Calculated properties

According to HSE06 + one-dimensional multiphonon theory, Zn on Ti's site in anatase TiO2 in I41/amd (net spin 1 μB at charge -1 and 0 μB at charge -2) (remark: one charge is never the lowest (negative U); the host also self-traps holes; from an extrapolated curve; near or past the s-wave limit, so it only shows fast capture; such values missed their lab check badly, and real capture can be far faster) has a hole capture cross-section σp at 300 K via direct multiphonon emission, defect charge q = -2 before capture of 5.4e-14 cm², a hole capture cross-section σp at 150 K via direct multiphonon emission, defect charge q = -2 before capture of 1.1e-13 cm², a hole capture cross-section σp at 450 K via direct multiphonon emission, defect charge q = -2 before capture of 3.5e-14 cm², a direct multiphonon hole capture coefficient at 300 K for the defect in charge state -2 of 5.2e-07 cm³/s and an apparent activation energy Eσ for hole capture at charge -2, from the cross-section near 300 K of -0.03 eV. At the harmonic transition-state theory on optB88-vdW//rev-vdW-DF2 level, the reaction Ti(N(CH3)2)2Cl2* → Ti(CH3NCH2)(N(CH3)2)Cl2* + H* on Al-terminated Al3Ti(110) precovered with 17.1 H per nm² (simulation cell of 1.4 nm² in the surface plane) (remark: the same calculation in rev-vdW-DF2 missed its lab check on clean surfaces' barriers; the barrier may be far too high, as the path may not begin at the reactant's lowest pose; the layer rearranges into a higher form than its reference, and a lower one may exist; the search may have missed a lower arrangement of the layer; the barrier may be too low, as DFT didn't follow the whole path; may be too fast, as any rise to the separated fragments isn't counted) shows a common logarithm of the reaction probability per surface collision from the gas phase at 300 °C, layer blocking not included of -5.1. According to finite-field PBEsol, those unreacted O-H bonds that were held in place (3 per cell) around the step OH* + EtSH → SEt* + H2O on hydroxylated monoclinic HfO2(-111), with 2.3 terminal OH and 2.3 bridging OH per nm² (1.3 nm² cell) (remark: not checked against measurements; each bond is taken as a local mode) has a pre-reaction IR intensity summed over their stretching modes, with the field perpendicular to the surface of 62 km/mol. At the PBEsol level, a Ge_Al substitutional defect at the Σ5 (310)[001] symmetric tilt GB in CuAl2 (θ) (A = 0.91 nm² per solute) (remark: not checked against measurements) shows a Rice-Wang strengthening energy per solute atom (positive = strengthening, negative = embrittling), solute left at its as-cleaved site of -0.19 eV. At the RPBE//r²SCAN+rVV10 level, the etch reaction CaF2(s) + 2 C2H6(g) → Ca(C2H5)2(g) + 2 HF(g) of CaF2 bulk in Fm-3m (remark: only r2SCAN+rVV10 has a lab check's verdict) shows an overall reaction energy per atom removed of 8.96 eV. At the optB86b-vdW on r²SCAN geometries level, rhodium diffusion via vacancies in zirconium disilicide in Cmcm, No. 63 (on Si's site, paired with a Si vacancy, axes c < a < b) (remark: not checked against measurements) shows an impurity–vacancy binding energy (positive if attractive) of -0.24 eV. According to rev-vdW-DF2, RhCl3 adsorbed on Si-terminated MnP-type RhSi(011) (axes b < a < c) precovered with 15.2 H per nm² (1.58 nm² cell) (remark: an adsorbed state may be short-lived) has a shortest interfacial Rh–Si bond, adsorbate Rh to surface Si of 2.25 Å, a shortest Rh(adsorbate)–Rh(surface) bond length of 2.85 Å, a shortest interfacial Cl–Si bond, adsorbate Cl to surface Si of 2.18 Å and a max. Rh-Cl bond length (adsorbate) of 2.49 Å. According to PBEsol on HSE06 geometries, the point defect Ir_{Ga} in monoclinic gallium oxide (charge +1, spin 1/2, on the Ga site with 6 O at a mean 2.00 Å, about Cs symmetry, nucleus: Ga with 4 O at 1.82 to 1.88 Å, 3.37 Å from the atom with the most spin, mean of 2 alike) has a N↑ − N↓ in the atom's Voronoi cell of 0.001 electrons. At the r²SCAN on HSE06 geometries level, C_{O}-Ca_{Zr} in monoclinic zirconia in P21/c, No. 14 (charge -1, spin 1/2, on the O site with 3 Zr at a mean 2.09 Å, about C1 symmetry, nucleus: O with 4 Zr at 2.12 to 2.27 Å, 2.7 Å from the atom with the most spin) shows a quadrupolar coupling constant χ of oxygen-17 of -0.81 MHz and a N↑ − N↓ in the atom's Voronoi cell of 0.014 electrons. According to r²SCAN molecular dynamics, the recoil ejection of AlF from the surface of AlN(0001), with three F for every four top Al atoms (kick along the outward normal to the group AlF as a whole with ligands that it shared with its neighbours, which has 3 Al-N, 1 Al-F and 1 F-Al bonds to the surface and whose Al lies 1.69 Å below the highest atom, 1.00 nm² cell at 0 K, one trajectory after a recoil of 13.12 eV, the departing fragment being the kicked atoms with any ligands that hung on them, less any that have broken away) has a normal kinetic energy of the departing fragment at 114.04 fs of 1.16 eV and a normal kinetic energy of the departing fragment at 145.39 fs of 0.30 eV. At the PBEsol on rescaled r²SCAN geometries level, a freestanding 1.91-nm-thick (110)-oriented thin film of OsAl in Pm-3m, No. 221 (9-atomic-layer-thick film) shows a N(EF) of 0.787 states/(eV atom). According to PBE0-D3(BJ) on r²SCAN+rVV10 geometries, one H2 molecule in a-Na2Si2O5 (lowest-energy solute site in one amorphous cell, centred 2.83 Å from the nearest atom of the solute-free host, minimum solute–host separation r(H–O) = 2.53 Å) (remark: not checked against measurements; a learned potential made the glass) has a solution energy (relative to the free gas, negative if bound) of -0.21 eV. According to transition-state theory on r²SCAN+rVV10, one C atom on free-standing monolayer 1H-WSe2 lacking two Se atoms, one from each face and as near each other as possible (remark: not checked against measurements; bonds of the sheet break open; only between two bound sites, not for getting free; rough, by a factor of ten or more; no tunnelling) has a log_10[k(25 °C)/s⁻¹] for crossing the sheet-penetration barrier from the site where it lands of 8.2, a base-10 logarithm of the rate prefactor in s⁻¹ for passing through the sheet from the landing position, T = 25 °C of 13.1, a log_10[k(400 °C)/s⁻¹] for crossing the sheet-penetration barrier from the site where it lands of 10.9 and a base-10 logarithm of the rate prefactor in s⁻¹ for passing through the sheet from the landing position, T = 400 °C of 13.1. At the HISS level, interstitial H in non-crystalline In-Sn oxide of metal ratio In:Sn = 1:1 (average over sites) (remark: a learned potential made the glass; not checked against measurements; leaves out levels buried in the valence band, so may be too shallow; some of its traps are shallow in r2SCAN, and may ionise in a larger cell) shows an εKS − ε_CBM for the occupied defect state, charge -1, hydroxyl with two trapped electrons beside it of -1.11 eV. According to PW6B95-D3(BJ)//ωB97X-D3(BJ), the reactant complex of the gas-phase protolysis Nb((CH3)3CN)(N(CH3)2)3 + (CH3)3CNH2 → Nb((CH3)3CNH)((CH3)3CN)(N(CH3)2)2 + HN(CH3)2 (total electron spin 0) (remark: not checked against measurements) has a 298 K enthalpy referenced to the isolated reactants of -33.6 kJ/mol. At the transition-state theory on r²SCAN+rVV10 level, the etch step (*Ge)Si(OH)3 + HF(g) + H2O(g) → *GeH + H2O(g) + SiF(OH)3(g) (HF breaking the last Si-Ge back bond, with H2O as the proton's relay) on slab of Ge(111) whose top-layer atoms are each capped with one H (periodic slab with a lateral area of 1.25 nm²) (remark: this method missed its lab check on barriers) shows a common logarithm of the rate coefficient in s⁻¹ for crossing the barrier from the adsorbed state at 25 °C of -7.1, a common logarithm of the rate coefficient in s⁻¹ for crossing the barrier from the adsorbed state at 250 °C of 0.5 and a common logarithm of the rate coefficient in s⁻¹ for crossing the barrier from the adsorbed state at 600 °C of 4.5. At the r²SCAN+rVV10 level, the etch step (*CH2)(*O)2SiF + HF(g) + NH3(g) → (*O)2SiF2 + *CH3 + NH3(g) (HF breaking the Si-C back bond, with NH3 as the proton's relay; CH2 in place of one of the site's O neighbours) on α-cristobalite SiO2(101) with a single-silanol density of 4.9 × 10^14 cm⁻² (lateral cell area of 1.63 nm²) (remark: this method missed its lab check on barriers) shows an intrinsic activation energy (relative to the adsorbed reactant) of 2.18 eV, an ETS relative to the separated reactants of 0.57 eV and a reverse activation barrier relative to the adsorbed products of 1.79 eV. At the rev-vdW-DF2 level, the band of the rock of SH2 bonded to Zn (the lower in wavenumber of 2 such; 2 modes per cell) at the reacting site after the step S-H* + MoO2Cl2 → S-MoO2Cl* + HCl on ZB ZnS(110) at a coverage of 1 H2S per top-layer Zn (2/3 as H2S*, 1/3 as SH* + H*) (lateral cell size 1.2 nm²) (remark: not checked against measurements; the product may have lower forms) shows an out-of-plane IR intensity per cell of 0.1 km/mol. At the RPBE//rev-vdW-DF2 level, dissociation of adsorbed Si3H8 into adsorbed SiH3SiHSiH3 and adsorbed H on Ni-terminated δ-Ni2Si(100), axes ordered b < a < c, at a CO precoverage of 5.7 nm⁻² (simulation cell of 1.05 nm² in the surface plane) (remark: the layer rearranges into a higher form than its reference, and a lower one may exist; an adsorbate has partly split) shows a reverse Ea relative to isolated adsorbed products of 0.58 eV. According to r²SCAN+rVV10, a Sb adatom on Al(100) has a nearest Al neighbor distance in the transition-state geometry of the most favorable hop of 2.61 Å, a transition-state height above the clean surface's topmost atom, for the lowest-barrier hop of 1.99 Å and an abs(μ_spin) on the adatom (Hirshfeld, easiest-hop saddle) of 0.00 μ_B. At the BEEF-vdW on rev-vdW-DF2 geometries level, an ordered monolayer of the phosphonic acid C18H39O3P (R-PO(OH)2 → RPO3H* + ½ H2, R = octadecyl) on bare WC(0001), ending in W (3.9 molecules per nm², 2 per cell) (remark: not checked against measurements) shows an energy change per molecule on reaction of the gas with the uncoated surface (negative if energy is released) of -3.26 eV and a Φ_bare of 5.11 eV. At the PBE0-D3(BJ)//ωB97X-D3(BJ) level, the gas-phase dissociative electron attachment e⁻ + BMe2(CH2SiMe3) → BMe(CH2SiMe3)⁻ + CH3 (remark: not checked against measurements) shows a thermochemical reaction threshold ΔE(0 K) of 4.32 eV. At the r²SCAN+rVV10 level, the band of the Ru-C stretch of C bonded to Ni, O and Ru (mixed with the motion of the slab's own bonds; skeletal bend at Ni bonded to three C and three Ru; 2 modes per cell) at the reacting site after the step Ni(CO)4 → Ni(CO)3* + CO* on clean Ru(0001) (lateral cell size 1.0 nm²) (remark: such values missed their lab check in r2SCAN+rVV10; the product may have lower forms) shows an intensity-weighted mean harmonic frequency of 448 cm⁻¹. According to LAK on r²SCAN geometries, an O atom (bonded to 3 Ga and 1 Zn at 1.92 to 2.18 Å) in a-GaZnO (Ga:Zn = 1:1) (non-defective cell, melt-quench realization 3) (remark: such values missed their lab check; a learned potential made the glass) has a ¹⁷O C_Q of 2.49 MHz.